Simulation summary

crystal, symmetry, functional, energy above competing phases [meV/atom]
LiCdInS2, R3m, DFT-r2SCAN, 23